DFT results

According to r²SCAN, Cr4AlAgS8 (F-43m) (temp. 300 K) has a κL of 7.8 W/(m·K), an isotopically pure κph of 7.9 W/(m·K), a lattice thermal conductivity including grain-boundary scattering (100 nm grains) of 3.6 W/(m·K), a lattice heat diffusivity of 4.0 mm²/s, a volumetric heat capacity at constant volume of 1.97 MJ/(m³ K) and a heat-capacity-weighted anharmonic linewidth-to-frequency ratio in percent of 0.68. According to r²SCAN, In2SrN2 (P63/mmc) (temp. 300 K) has a third-order force as a percentage of the second-order force for classical thermal displacements of 17, a percentage share of four-phonon interactions in the scattering of heat-conducting phonons of 6 and a percentage contribution of tunneling to thermal conductivity of 1. According to r²SCAN, Bi2Ba5O10 (Cc) has a band center of the strongest IR absorption of 250 cm-1, an infrared intensity IIR of the strongest IR-active phonon of 1196 km/mol, a total IR intensity of 10644 km/mol and a frequency of the highest polar LO mode of 630 cm-1. At the r²SCAN level, Nd2SiO4Se (Pbcm) (temp. 600 K) shows a lattice thermal conductivity κL of an individual 100 nm crystallite along the a axis of 1.2 W/(m·K), a b-axis lattice thermal conductivity of a single 100 nm grain of 1.6 W/(m·K) and a c-axis lattice thermal conductivity of a single 100 nm grain of 1.1 W/(m·K). According to r²SCAN, Y2VO4(AsO4) (I-4m2) (at 600 K) has a frequency ω at which the normalized cumulative κL of 100 nm grains reaches 50% of 86 cm-1 and a frequency ω at which the normalized cumulative κL of 100 nm grains reaches 90% of 212 cm-1. At the r²SCAN + SOC level, holes in Zr3WN6 (Cmc21) shows a thermoelectric power at 600 K and a carrier density of 1e+18 cm⁻³ of 734 uV/K, a thermoelectric power at 600 K and a carrier density of 1e+19 cm⁻³ of 536 uV/K, a thermoelectric power at 600 K and a carrier density of 1e+20 cm⁻³ of 338 uV/K and a thermoelectric power at 600 K and a carrier density of 1e+21 cm⁻³ of 151 uV/K. According to r²SCAN, L12 Rh3V has an electron-phonon interaction constant λel-ph of 0.29, a Σλ_ν/λ for the three lowest phonon branches (ν = 1–3) of 27 %, a Tc of 0.00 K, an anisotropic superconducting transition temperature of 0.00 K, a phonon-enhanced Sommerfeld coefficient of 6.1 mJ/(K² mol of formula units) and a spin-summed Fermi-level DOS of 0.50 per eV per atom. At the HSE level, the Cu 2p3/2 level in alpha-copper(I) gallium oxide shows an EB referred to the valence-band maximum (VBM) of 929.49 eV.